First-principles data

crystal & space group & system & theory & remark & formation energy [eV] \\
\hline
Ta2W2Ru & I4/mmm & neutral Ru vacancy, 25-atom cell, from the pure elements & HSE06 & doubtful: it includes the strain energy of another functional's geometry & 2.5 \\
triclinic Hf$_{5}$Ga$_{2}$C$_{3}$ & #2 & neutral Hf self-interstitial, 30-atom cell, from the pure elements & SOGGA & doubtful: it includes the strain energy of another functional's geometry & 1.2 \\
rhombohedral ordered In$_{0.75}$Ga$_{0.25}$P & #160 & neutral Ga-site vacancy (site 1 of 2), 48-atom cell, from the pure elements & HSE06 & doubtful: it includes the strain energy of another functional's geometry & 5.3 \\
monoclinic ordered GeS$_{0.125}$Se$_{0.875}$ & #8 & neutral antisite Ge on the Se sublattice (site 3 of 5), 32-atom cell, from the pure elements & PET-OMAD-S (machine-learned potential) & doubtful: it includes the strain energy of another functional's geometry & 2.0 \\
monoclinic BaGeAs$_{2}$O$_{8}$ & #12 & neutral antisite Ge on the As sublattice, 36-atom cell, from the pure elements & r2SCAN+D3(BJ) & doubtful: it includes the strain energy of another functional's geometry & 1.2 \\
InGa2AlAs4 & I-4 & neutral In interstitial, 40-atom cell, from the pure elements & HSE06 & doubtful: it includes the strain energy of another functional's geometry & 4.4 \\
orthorhombic La$_{5}$Ru$_{2}$Au & #69 & neutral antisite Au on the Ru sublattice, 32-atom cell, from the pure elements & r2SCAN+SOC & - & -0.9 \\
InGa6AlN8 & F-43m & neutral In interstitial, 32-atom cell, from the pure elements & TPSS & doubtful: it includes the strain energy of another functional's geometry & 9.6 \\
orthorhombic MnCoAl$_{12}$ & #38 & neutral Al-site vacancy (next to 10 Al and 1 Co), 28-atom cell, from the pure elements & PBEsol & - & 0.4 \\
monoclinic ordered Sc$_{0.5}$In$_{0.5}$N & #15 & neutral N self-interstitial, 32-atom cell, from the pure elements & r2SCAN+D3(BJ)-ATM & - & 3.7 \\
tetragonal La$_{2}$IrRhP$_{2}$O$_{2}$ & #115 & neutral O-site vacancy (site 1 of 2), 32-atom cell, from the pure elements & BEEF-vdW & doubtful: it includes the strain energy of another functional's geometry & 5.3 \\
tetragonal ordered Rb$_{0.5}$Na$_{0.5}$TaO$_{3}$ & #123 & neutral interstitial H, 30-atom cell, from the pure elements & PBEsol & - & 0.8 \\